LDA run on Sc2GaAlO6 (Cm) finished: lowest optical-branch frequency at the BZ center (negative for an imaginary mode) = 51.19 cm-1
PBEsol run on LiMgBO3 (C2/c) finished: lowest optical-branch frequency at the BZ center (negative for an imaginary mode) = -99.14 cm-1, direction-averaged optical dielectric constant = 2.898, static refractive index n(0) averaged over directions = 1.702
MACE-MPA-0 (machine-learned potential) run on hcp Mg, +2.25% strain along [112̄0], no Poisson relaxation finished: lowest optical-branch frequency at the BZ center (negative for an imaginary mode) = 116.9 cm-1
vdW-DF-C09 run on D022 TaAl₃, uniaxial [001] strain of +2% finished: lowest optical-branch frequency at the BZ center (negative for an imaginary mode) = 150.8 cm-1